## a-InGaZnO4 (cooling rate 3 K/ps), O atom (bonded to 1 In, 1 Ga and 1 Zn; 3.52 Å from the defect) at an O vacancy holding two H (charge +2; as one H on metal and a hydroxyl; the missing O was bonded to 3 In and 1 Zn; nearest metals In at 2.1 Å, In at 2.1 Å, In at 2.6 Å, Zn at 2.7 Å and Ga at 3.2 Å)
LAK on r2SCAN geometries results
remark: such values missed their lab check; a learned potential made the glass
¹⁷O quadrupolar coupling constant C_Q: 3.07 MHz